[Stillinger-Weber (force field)] Cd5S2Se2Te [No. 160]: atomic volume = 27.6 Å³ per atom
[r2SCAN] SrZn2As2 [P-3m1]: atomic volume = 22.4 Å³ per atom